Computed values

At the HSE06 + Boltzmann transport with a constant relaxation time level, Li2PdIn (space group F-43m, #216) (r2SCAN structure) (remark: the same calculation in r2SCAN missed its lab check on Hall coefficients for a constant mean free path; the mean Hall coefficient's sign depends on the scattering that is assumed) shows an ordinary R_H at 295 K (low-field limit, negative if electron-like) of 0.564 ×10⁻¹⁰ m³/C.
At the r2SCAN on r2SCAN+rVV10 geometries level, a C atom (in C5H5Hf; bonded to H, 2 C and Hf; one of 5 alike) of the adsorbed product of the step O-H* + (O)2Hf(C5H5)(NMe2)* → (O)3Hf(C5H5)* + HNMe2 (earlier: HfCp(NMe2)3 binds at O-H and loses NMe2 as HNMe2, then the grafted group loses NMe2 as HNMe2 to another O-H) on amorphous SiO2 with 4.1 OH per nm² (coverage 0.69 per nm²) (remark: one small patch, and a learned potential made the glass; the surface is metastable, as it has a lower form; the product may have lower forms) shows a Q_Bader of C (ground state) of -0.24 e, a Q_Bader of C (final state, incl. core-hole charge) of -1.28 e, a Bader electron gain ΔN of the adsorbate in response to core ionization (overestimates the transferred charge) of 0.19 and a peak-to-peak variation of the initial-state carbon 1s shift among like atoms of 0.10 eV.
At the DFT (r2SCAN) level, the As-N pair (As_{C}–N_{C}) in diamond (carbon) (in its lowest form at each charge) shows a minimum principal component of the elastic dipole tensor, charge state +1, Fermi level at the valence band maximum (positive for expansion) of 24.7 eV, a middle of the three eigenvalues of the elastic dipole P, charge state q = +1, Fermi level pinned at the VBM, P > 0 for expansion of 29.8 eV and a largest principal value of the elastic dipole tensor in charge state +1 with the Fermi level at the VBM (positive for lattice expansion) of 52.3 eV.
At the r2SCAN+rVV10 level, t-phase (P42/nmc) ZrO2 with La and Y dopants on 3.12% and 3.12% of the cation sites and compensating vacancies on 1.56% of the O sublattice (stress-free, one quasi-random Zr30LaYO63 cell) (remark: not checked against measurements) shows an average high-frequency dielectric constant ε_∞ of 5.04.
According to HSE06-D3(BJ)//r2SCAN+rVV10, the reaction Zr(CH3)2* + F* + CH4(g) → Zr(CH3)3* + HF(g) at a top Zr atom (originally bonded to 6 F) on β-ZrF4(100) (1.54 nm² cell) (remark: not checked against measurements) has an energy of reaction for ligand uptake of 2.96 eV.
At the hybrid DFT (HSE06) level, P21/c ZrO2 with 12.5% of the cations replaced by Al and 12.5% by Ta (stress-free, one quasi-random Zr24Al4Ta4O64 cell) shows a ⟨ε^S⟩, static relative permittivity of 20.0, a smallest principal value of ε_r^S (static) of 16.9, an intermediate principal static dielectric constant (strain-clamped) of 20.6 and a largest principal static dielectric constant at fixed strain of 22.5.
According to scalar-relativistic Hartree-Fock, an isolated neutral C–Rb atom pair (lowest electronic state found, relative to the separate atoms) (remark: not checked against measurements) has an interatomic potential energy U(r) at r = 0.4 Å of 939.0 eV, an interatomic potential energy U(r) at r = 0.45 Å of 681.5 eV, an interatomic potential energy U(r) at r = 0.5 Å of 507.8 eV, an interatomic potential energy U(r) at r = 0.6 Å of 302.0 eV, an interatomic potential energy U(r) at r = 0.7 Å of 190.1 eV and an interatomic potential energy U(r) at r = 0.8 Å of 120.3 eV.
At the PBEsol on r2SCAN geometries level, interstitial Al in amorphous CaMgSi2O6 (mean over cells' lowest sites) (remark: not checked against measurements; a learned potential made the glass) shows a transition level ε(+1/+3) measured from the VBM of 2.67 eV.
According to HSE06 (partly with r2SCAN force constants) + T-matrix and Boltzmann transport, an interstitial Na atom (Na_{i}) in 4H-silicon carbide (4H polytype, charge +1, no free-carrier scattering, 1e20 defects/cm³, averaged over directions) (remark: the same calculation in r2SCAN missed its lab check on dopants that give free carriers; the defect's scattering is probably a little low; from a small supercell, whose images affect the defect strongly) has a LTC at 300 K with the defect modelled as massless and altering only the interatomic force constants of 350 W/(m K).
At the r2SCAN+rVV10//rev-vdW-DF2 level, the reaction (EtCp)* → cyclo[C(CHCH3)CHCHCHCH]* + H* on Si-terminated NiSi2(111) (remark: the same calculation in rev-vdW-DF2 missed its lab check) shows a forward activation barrier from the adsorbed reactant of 0.72 eV.
According to RPBE//rev-vdW-DF2, HCN adsorbed on Si-terminated Mo3Si(110) (remark: the same calculation in rev-vdW-DF2 missed its lab check) has an E_ads (negative if bound) of -0.67 eV and a formation energy w.r.t. CH4(g) + NH3(g) + H2(g) of 2.53 eV.
At the TASK level, a near-interface Si DB (back bonds to 2 Si + 1 O) in HfO2/SiO2/Si(001) model 2 (0.6 Å into the Si from interface 4, the lower (001) face of Si against SiO2) (remark: one site in one model; one charge is only metastable; the same calculation in HSE06 failed its lab check) shows an ε(+1/0) − E_VBM, Si of -0.22 eV.
According to PBE0-D3(BJ)//ωB97X-D3(BJ), the gas-phase dissociative ionization e⁻ + Mo(C6H6)(CO)2 → Mo(CO)2 + C6H6⁺ + 2 e⁻ (remark: not checked against measurements; a ground state's spin is unsure) has a 0 K thermochemical threshold energy of 11.95 eV.
According to HSE06 on r2SCAN geometries, an In atom (bonded to 6 O; 3.63 Å from the defect) at an O vacancy (charge +2; the missing O was bonded to 2 In and 1 Ga; nearest metals In at 2.5 Å, In at 2.6 Å, Ga at 2.9 Å, Ga at 3.1 Å and In at 3.5 Å) in amorphous In-Ga oxide (In:Ga = 3:1) (remark: such values missed their lab check, which had only other elements; a learned potential made the glass) has a C_Q(¹¹⁵In) of 210 MHz.
According to rev-vdW-DF2//r2SCAN+rVV10, the etch step (*O)(*Si)(*SiH)SiH + HCl(g) → (*Si)(*SiH)SiHCl + *OH (HCl breaking the Si-O back bond; O inserted in one of its back bonds) on Si(100)-(2×1), with one H on each dimer atom (1.18 nm² cell) (remark: not checked against measurements) has an energy of adsorption before reaction (negative = favourable) of -0.32 eV and a relative energy of the product (separated reactants = 0) of 0.46 eV.
At the RPBE//rev-vdW-DF2 level, Mo(OH)Cl4 adsorbed on Mo/N-terminated β-Mo2N(001) (remark: the same calculation in rev-vdW-DF2 missed its lab check) shows a formation energy taking Mo(s), HCl(g), H2O(g) and H2(g) as the reference states of -4.93 eV.
According to PBE0-D3(BJ)//ωB97X-D3(BJ), the gas-phase dissociative ionization e⁻ + Sb(vinyl)Cl2 → SbCl2⁺ + C2H3 + 2 e⁻ (remark: not checked against measurements) has a 0 K thermochemical threshold energy of 11.08 eV.
At the DFT (PBEsol) level, the band of the Mo-O stretch of O bonded to Mo (mixed with the bend of NH bonded to Al and Mo; the higher in wavenumber of 2 such; one mode per cell) at the reacting site after the step N-H* + MoO2Cl2 → N-MoO2Cl* + HCl on AlN(10-10), with one NH2 on each top Al and one H on each top N (0.9 nm² cell) (remark: not checked against measurements; the product may have lower forms) shows an out-of-plane IR intensity per cell of 0.9 km/mol.
According to a mean-field microkinetic model on r2SCAN+rVV10//rev-vdW-DF2 (worse than guessing on published processes), thermal ALD of PtSi on Si-terminated PtSi(011) (axes b < a < c) from Pt(MeCp)(CH3)3, then SiH2Cl2 (doses: 10 Pa for 2 s then 100 Pa for 10 s, with 5 s purges) (remark: this model missed its lab check; growth from the precursor alone may be false; the model has no sink for the precursor's carbon, so any that stays limits growth; some by-products' volatility is assumed; saturation is unsure, as dense layers rebuild the surface; no growth of PtSi, with solid SiC favoured; that may be false, as this functional puts deposition too far uphill) has a net growth per cycle (GPC) of Pt at 100 °C of 0.00 atoms/nm², a net growth per cycle (GPC) of Si at 100 °C of 0.00 atoms/nm², a net growth per cycle (GPC) of Pt at 200 °C of 0.00 atoms/nm² and a net growth per cycle (GPC) of Si at 200 °C of 0.00 atoms/nm².
According to dielectric-dependent range-separated hybrid r2SCAN, Sb adsorbed on free-standing single-layer 2H-WSe2 (remark: such values missed their lab check) has a transition level ε(0/+1) measured from the VBM of 0.45 eV, a transition level ε(0/+1) measured down from the CBM of 2.12 eV, an ε(+1/0) − E_vac of -5.31 eV, a transition level ε(-1/0) measured from the VBM of 2.48 eV, a transition level ε(-1/0) measured down from the CBM of 0.10 eV and an ε(0/-1) − E_vac of -3.29 eV.
According to DFT (r2SCAN), an O atom (bonded to 2 In, 1 Ga and 1 Zn; 2.49 Å from the defect) at an O vacancy holding two H (charge +2; as one H on metal and a hydroxyl; the missing O was bonded to 2 In and 1 Ga; nearest metals Ga at 1.7 Å, In at 2.0 Å, In at 2.4 Å, Ga at 3.3 Å and Zn at 3.8 Å) in amorphous InGaZnO4 with a low mass density of 4.75 g cm⁻³ (remark: not checked against measurements; a learned potential made the glass; without the cell's charged background, about 0.2 eV higher per unit of positive charge; with the core hole its sign may differ) has an O 1s binding energy shift without final-state effects, relative to the O average in the defect-free film of 0.84 eV and an initial-state chemical shift of the O 1s XPS binding energy from the same atom's defect-free value of 0.72 eV.
At the ωB97M-V/SMD//B3LYP-D4 level, the second transition state in the aqueous cleavage of the Ge-H bond of Ge(SiH3)(OH)2-H (a cluster model of SiGe) by OH⁻ (3 further explicit waters, etchant at 1 mol/L, associative path; at this point: Ge-H breaks) shows a Wiberg bond index (WBI) for the Ge-H bond to the departing group of 0.11, an IAO net charge q(Ge) of the central atom of 1.28 e and a partial charge on the leaving hydrogen from intrinsic atomic orbital analysis of -0.49 e.
At the DFT (r2SCAN) level, an In atom (bonded to 5 O at 2.12 to 2.18 Å) in amorphous 5:1:6 indium-gallium-zinc oxide (defect-free, quenched sample 3) (remark: such values missed their lab check, which had only other elements; a learned potential made the glass) shows a C_Q(¹¹⁵In) of -163 MHz and a quadrupolar asymmetry of 0.69.
According to B2GP-PLYP-D3(BJ)//ωB97X-D3(BJ), the gas-phase dissociative ionization e⁻ + Ta(NtBu)(NEt2) → Ta(NEt2) + NtBu⁺ (rearranged) + 2 e⁻ (remark: not checked against measurements; spin-contaminated) has a 0 K thermochemical threshold energy of 12.34 eV.
According to DFT (r2SCAN), an O atom (bonded to 1 In and 2 Ga; 3.90 Å from the defect) at interstitial H (charge -1; as a hydroxyl; nearest metals Ga at 2.5 Å, In at 2.6 Å, Ga at 2.7 Å, Ga at 3.0 Å and Ga at 3.1 Å) in In-Ga-O in the amorphous phase (In:Ga at. ratio 1:5) (remark: not checked against measurements; a learned potential made the glass; metals trap two of the electrons, and in HSE06 such forms are almost never as stable as charge +1; without the cell's charged background, about 0.2 eV higher per unit of positive charge; with the core hole its sign may differ) has an O 1s binding energy shift without final-state effects, relative to the O average in the defect-free film of -0.33 eV and an initial-state chemical shift of the O 1s XPS binding energy from the same atom's defect-free value of -0.25 eV.
According to DD-RSH-CAM, Pb on Al's site in CuAu-ordered GaAlAs2 (space group P-4m2) (an ordered alloy) (remark: this method missed its lab check on levels) has a luminescence band width at 300 K for capture of a hole by the defect with charge 0 of 0.25 eV.
At the ωB97M-V//ωB97X-D3(BJ) level, the gas-phase dissociation InMe2(SMe)⁺ → InMe2 + SMe⁺ (remark: not checked against measurements) shows a dissociation energy (T = 0 K) of 4.30 eV.
At the RPBE//rev-vdW-DF2 level, SiIN(CH3)2* → N(CH3)2* + SiI* on the Si-terminated C49-TiSi2(021) surface (a < c < b) shows a forward activation barrier from the adsorbed reactant of 0.21 eV.
At the DFT (LDA) level, the perovskite phase of BaZrO3 ((001) film at +1% biaxial strain, space group Fmmm) (remark: not checked against measurements; its symmetry isn't settled) shows a strain energy relative to the unstrained cell of 14.1 meV per formula unit and a mean in-plane stress (positive for tension) of 3.3 GPa.
At the scalar-relativistic r2SCAN level, an isolated neutral O–Pt atom pair (lowest electronic state found, positive if the Pt end is positive) shows a dipole moment μ at an interatomic distance of 0.5 Å of -3.97 D, a dipole moment μ at an interatomic distance of 0.6 Å of -3.18 D, a dipole moment μ at an interatomic distance of 0.7 Å of -2.70 D, a dipole moment μ at an interatomic distance of 0.8 Å of -2.74 D, a dipole moment μ at an interatomic distance of 0.9 Å of -2.80 D and a dipole moment μ at an interatomic distance of 1 Å of -2.50 D.
At the RPBE//r2SCAN+rVV10 level, phenol adsorbed on TiN(100) (clean surface) (1.16 nm² cell) (remark: not checked against measurements) shows a molecular ΔE_ads (negative for binding) of 0.35 eV.
According to DFT (PBEsol), zinc blende GaN co-doped with 8.33% Sr and 8.33% Zr on the cation sites (stress-free, one quasi-random Ga40Sr4Zr4N48 cell) (remark: not checked against measurements) has a relative energy with respect to the wurtzite phase of 26.6 meV per formula unit.